Simulation summary

Formula; Case; Method; Remark; Result
unsupported (100) thin film of polar orthorhombic HfO2 (space group Pmn21) with a thickness of 7 metal-atom layers; indices defined for lattice constants 3.4, 5.1, 3.8 Å, nothing adsorbed; r2SCAN on r2SCAN+rVV10 geometries; "not checked against measurements; it may have no barrier to the lower form; only metastable"; "γ_surf (mean of both faces) 1.98 J/m2; energy with respect to the bulk monoclinic (P21/c) phase 810.4 meV per cation; magnitude of the vacuum-level offset between the two faces 0.00 eV"
gaseous TaO; name: tantalum monoxide; ωB97M-V//ωB97X-D3(BJ); -; "Ta 6s weight in the hole orbital created by vertical ionization 86 %; Ta 5d weight in the hole orbital created by vertical ionization 9 %; fraction of the orbital vacated by vertical ionization not spanned by the occupied free-atom shells 4 %; r_rms (ionized orbital, vertical ionization) 1.8 Å"
Re(0001) with its terrace covered by 3.8 Cl per nm²; etch step *ReCl3 + *Cl → ReCl4(g) (the Re is an adatom, and takes Cl from the terrace), simulation cell with a 1.05 nm² cross-section parallel to the surface; RPBE//r2SCAN+rVV10; "not checked against measurements; the open-shell product is less sure"; "reaction energy to the separated products 3.33 eV; product desorption energy from the most stable adsorption geometry found 2.88 eV"
anatase TiO2 supercell of 8 formula units with 1 Ti replaced by Al and 1 H added interstitially; most stable configuration found, fully relaxed cell, P1 symmetry; DFT (PBEsol); not checked against measurements; "lowest non-acoustic phonon frequency at the gamma point (25-atom cell, LO-TO splitting omitted) 77 cm-1; Gamma-point frequency of the top optical branch (25-atom cell, nonanalytic term omitted) 3391 cm-1"
amorphous InGaZnO4 with a low mass density of 4.75 g cm⁻³; "O atom (bonded to 3 In; 3.65 Å from the defect) at an O vacancy (charge +2; the missing O was bonded to 3 In; nearest metals In at 2.4 Å, In at 2.6 Å, In at 2.9 Å, Zn at 3.1 Å and In at 4.0 Å)"; LAK on r2SCAN geometries; "such values missed their lab check; a learned potential made the glass; the sign means little, as η is near 1"; oxygen-17 quadrupolar coupling C_Q -3.90 MHz
Si–N scission reaction between F⁻ and a water-solvated silicon nitride cluster (Si(NH2)2(OH)-NH2); extra explicit waters: 3, etchant: 1 M, mechanism: associative; r2SCAN-D4/SMD//B3LYP-D4; this method missed its lab check; free energy of the product complex with respect to the isolated reactants at 25 °C -14.6 kJ/mol
rutile TiO2 with 1 Al for Ti and 1 interstitial H in 16 formula units; lowest arrangement found, stress-free, space group P1, the ideal rutile cell's axes a ≤ b, single domain at 0 K and fixed strain; r2SCAN+rVV10 with PBEsol's Born charges and ε∞; "this method missed its lab check; the rutile cell can't hold a distortion that may lower it; the cell is polar, so this may be a frozen ferroelectric's response; undoped rutile TiO2 comes out much too soft"; "secant permittivity along c between ±1 MV/cm 193; ΔP_c at 1 MV/cm (E ∥ c, stiffer sense) 16.58 μC/cm²; stored energy density U for a 1 MV/cm field in the less polarizable sense of the c axis 7.57 J/cm³; induced polarization P_ind at E = 1 MV/cm (along c, softer polarity) 17.36 μC/cm²; electrostatic energy density stored under a field of 1 MV/cm applied in the softer sense of the c axis 7.99 J/cm³"
amorphous Si3N4 with 4.3 F and 4.3 NH per nm²; "etch step (*N)SiF3 + H(g) → *N• + SiHF3(g) (H• breaking the last Si-N back bond, from the Si side; once the site has reacted with 2 HF), at a site with one Si that starts bonded to F at 1.57, F at 1.58, F at 1.58 and N at 1.67 Å, whose 1.67 Å bond breaks, 1.16 nm² cell"; r2SCAN+rVV10; "one patch of a glass that a learned potential made; one site of one small amorphous model; the surface is metastable, as it has a lower form"; "energy of the highest occupied state of the initial slab, referenced to vacuum -6.19 eV; E_LUMO − E_vac of the slab before reaction -1.97 eV"
amorphous Ga-Zn oxide (Ga:Zn = 2:1); "O atom (bonded to 1 Ga and 2 Zn; 3.91 Å from the defect) at interstitial H (charge -1; as H on metal; nearest metals Zn at 1.6 Å, Zn at 1.7 Å, Zn at 2.4 Å, Zn at 2.8 Å and Ga at 3.5 Å)"; LAK on r2SCAN geometries; "such values missed their lab check; a learned potential made the glass; usually not the lowest form at this charge; includes a lasting rearrangement of the glass"; oxygen-17 quadrupolar coupling C_Q -3.44 MHz
the reaction SiH2Cl* → SiHCl* + H* on Ni/Si-terminated NiSi(111); -; RPBE//rev-vdW-DF2; not checked against measurements; ΔE_rxn (species adsorbed separately) -0.53 eV
the second intermediate in the aqueous cleavage of the In-As bond of In(OH)2(H2O)-AsH2 (a cluster model of InAs) by acetic acid; "3 further explicit waters, etchant at 1 mol/L, a path on which the metal first binds the new group; at this point: with the bond whole and a new group other than water on the metal"; ωB97M-V/SMD//B3LYP-D4; -; "Wiberg bond order (WBO) of the indium–arsenic bond to the leaving group 0.52; IAO-derived charge of the indium center 1.42 e; leaving As atom charge (IAO) 0.30 e"
single Ag atom on defective monolayer h-BN (divacancy, free-standing); -; rev-vdW-DF2 on r2SCAN+rVV10 geometries; the same calculation in r2SCAN+rVV10 missed its lab check; "E_ads at the most favorable site, referenced to the isolated atom, positive for binding 4.11 eV; energy at the penetration transition state, referenced to the free atom -3.95 eV; lowest-energy-site energy with respect to an adatom on the pristine monolayer -3.93 eV; saddle-point energy for permeation through the sheet, relative to an adatom on the pristine sheet -3.77 eV"